DFT results

compound & symmetry & case & theory & volume per atom [Å³ per atom] \\
\hline
intermetallic Rh$_2$PtCu$_3$ & Pm, monoclinic & - & r²SCAN & 13 \\
yttrium iron gallium carbide (YFe$_2$Ga$_2$C) & P4/mmm, tetragonal & +1.5% biaxial strain in the (001) plane & SOGGA & 13 \\
Si$_5$GeSn$_4$ & I$\bar{4}$m2, tetragonal & - & PET-OMat-S (machine-learned potential) & 27 \\
platinum cobalt germanide (PtCo$_3$Ge$_2$) & P4mm, tetragonal & - & MACE-MPA-0 (machine-learned potential) & 13 \\